r2SCAN gives CsYbS2(11-20) surface in R-3m, no. 166 (5.9 Å thin film) a surface energy of 0.66 J/m².
PET-OMat-S (machine-learned potential) predicts that CuMn2S4 in Fd-3m, no. 227 has a bulk modulus of 103 GPa.
r2SCAN gives the Sb_Ta defect (4-fold site) in Ta5Si3 (pentatantalum trisilicide) in Fmmm, no. 69 (on 1 of 20 sublattice sites) a lattice constant a of 9.260 Å, a lattice constant b of 9.264 Å, a lattice constant c of 11.84 Å, a mean distance from the doped site to its 4 nearest neighbours of 2.626 Å and a change in volume per atom of 0.532 %.
TM predicts that AgMnO2 in C2/m, no. 12 (remark: not the ground state) has a largest spin moment on one atom of 3.642 μB.
PBEsol gives the Ru_Sn defect in 2H-tin disulfide (on 1 of 9 sublattice sites) a net spin moment of the cell of 0.000 μB and a largest spin moment on one atom of 0.000 μB.
HSE06 gives MnRu2As(110) surface in Fm-3m, no. 225 (8.4 Å thin film) a net magnetic moment of 0.85 μB per atom.
TASK gives the H_i (q = 0) defect in CaCu6O8 in Fm-3m, no. 225 (simulation box of 30 atoms) a density of states within about 0.4 eV of the Fermi level of 0.428 states/eV per atom.
r2SCAN gives SrCu3 in C2/m, no. 12 a density of states within about 0.4 eV of the Fermi level of 0.430 states/eV per atom.
PET-OMat-S (machine-learned potential) gives FeBi2HfO6(010) surface in P2_1/c, no. 14 (12.0 Å thin film) a surface energy of 0.71 J/m².
PBEsol gives Cr12PdRh3 in Fm-3, no. 202 a density of states within about 0.4 eV of the Fermi level of 1.403 states/eV per atom and an energy of mixing from Cr3Rh and Cr3Pd in the Pm-3n structure of 0.977 meV/atom.
r2SCAN predicts that the (010) surface of Hg3Zn2Se2Te3 in Cm (8.7 Å film) has a surface energy of 0.17 J/m².
r2SCAN gives the (010) surface of Ge2Si2C in Cm (3.6 Å film) a mean distance to the nearest neighbour of 1.976 Å, a distance between the film's outermost nuclei of 3.210 Å and a shortest distance between two atoms of 1.806 Å.
r2SCAN+SOC predicts that the La_Sr defect in SrY3Zn4 in P4/mmm, no. 123 (on 1 of 4 sublattice sites) (remark: doubtful: it includes the strain energy of another functional's geometry) has a substitution energy of -0.41 eV.
PBEsol predicts that Pt3Te8(0001) surface in R-3, no. 148 (10.8 Å thin film) has a surface energy of 0.47 J/m².
PET-MAD-S 1.6 (machine-learned potential) gives the Hf_Sc defect in ScAu2AgGa2 in P-3m1, no. 164 (on 1 of 6 sublattice sites) a substitution energy of 0.81 eV.
MGGAC predicts that BaSrPd2Te2 in Pc, no. 7 (remark: doubtful) has a hole mass (harmonic mean over directions) of 0.366 m_e.
r2SCAN predicts that the Cd_Al defect in W3Al in Pm-3n, no. 223 (on 1 of 8 sublattice sites) has a density of states within about 0.4 eV of the Fermi level of 0.358 states/eV per atom.
r2SCAN gives Y2IrNiAl(100) surface in Imm2, no. 44 (4.1 Å thin film) (remark: doubtful) a density of states within about 0.2 eV of the Fermi level of 0.652 states/eV per atom.
OFR2 predicts that Sr4Pb4S4TeSe3 in R3m, no. 160 (remark: doubtful: it includes the strain energy of another functional's geometry) has an energy of mixing from SrPbSSe and SrPbSTe in the R3m structure of 9.361 meV/atom.
PET-MAD-S 1.6+D3(BJ) (machine-learned potential) gives CaIn2Te3S in C2 (remark: doubtful: the cell and its end members may not have kept one structure) an energy of mixing from CaIn2Te4 and CaIn2S4 in the I422 structure of 31.88 meV/atom.
PET-OMat-S+D3(BJ) (machine-learned potential) predicts that Na2ScSbSe2S2 in P2/m, no. 10 has a formation energy of -1.23 eV per atom.
HSE06 gives the V_La (q = 0) defect in BaLaNO in Pca2_1, no. 29 (32-atom cell, chemical potentials of the pure elements) a formation energy of 8.33 eV.
PET-OMat-S+D3(BJ) (machine-learned potential) gives CaWO4 (calcium tungstate) in P2/c, no. 13 a shear modulus (Hill average) of 44.10 GPa, a Young's modulus (Hill average) of 114.9 GPa, a Poisson's ratio (Hill average) of 0.302, a longitudinal speed of sound in a polycrystal of 5.075 km/s, a transverse speed of sound in a polycrystal of 2.702 km/s and an elastic Debye temperature of 380.4 K. Measurements on CaWO4 (I41/a) find a Young's modulus of 96 GPa and a Poisson's ratio of 0.29. Measurements on CaWO4 (tetragonal, I41/a) find a shear modulus of 37.23 GPa (293 K, Hill average of measured adiabatic single-crystal elastic constants), a longitudinal speed of sound of 4.616 km/s (293 K, Hill average of measured adiabatic single-crystal elastic constants), a transverse speed of sound of 2.466 km/s (293 K, Hill average of measured adiabatic single-crystal elastic constants) and a Debye temperature of 349.1 K (293 K, from elastic constants, Hill average of measured adiabatic single-crystal elastic constants).
mBEEF gives a (110)-oriented film of Ir2CoZn (ca. 8 Å thick) a calculated band gap of 0.00 eV.
HSE06+D3 gives an ultrathin sheet of ScOCl (scandium oxychloride) in Pmmn, no. 59 (3L) an ionization potential of 9.31 eV.
r2SCAN predicts that the V_Sn (q = 0) defect (next to 4 S and 2 Se) in a sheet of SnSSe (simulation box of 24 atoms) has an electron affinity of 5.26 eV.
r2SCAN+rVV10 gives RuPt2O6 in P-31m a density of 9.473 g/cm³, a mean distance to the nearest neighbour of 2.012 Å, a lattice constant a of 5.385 Å, a lattice constant c of 4.099 Å and a mean distance from Pt to its 6 nearest neighbours of 2.024 Å.
LDA predicts that Ti2CAs in R-3m, no. 166 (remark: doubtful: it includes the strain energy of another functional's geometry) has a formation energy of -0.90 eV per atom.
r2SCAN+D3(BJ) gives a sheet of PtSnV2Se8 in C2/m (1 layer) (remark: doubtful: it includes the strain energy of another functional's geometry) a formation energy of -0.46 eV per atom.
r2SCAN predicts that the N_F defect in Sr5Pb3F in Fmmm, no. 69 (on 1 of 4 sublattice sites) has a density of states within about 0.4 eV of the Fermi level of 0.632 states/eV per atom.
MACE-MPA-0 (machine-learned potential) gives Sn substituting for Bi in KLi6BiO6 in R-3m (1 in 4) a substitution energy of -0.92 eV.
r2SCAN predicts that Hf3MoC2N2 in C2, no. 5 has a lattice constant a of 6.369 Å, a lattice constant b of 9.136 Å, a lattice constant c of 4.463 Å, a density of 12.25 g/cm³, a mean distance to the nearest neighbour of 2.207 Å and a mean distance from Hf to its 6 nearest neighbours of 2.257 Å.